wurtzite AlN [P63mc], Ca on Al's site next to Mg on Al's site, charge -1, spin 1/2, about Cs symmetry, nucleus: Al with 4 N at 1.88 to 1.90 Å, 3.22 Å from the atom with the most spin | HSE06 (remark: the isotropic part lacks core polarization) | isotropic ²⁷Al hyperfine coupling a 1.19 MHz | axial ²⁷Al hyperfine coupling b (A∥ = a + 2b) 0.67 MHz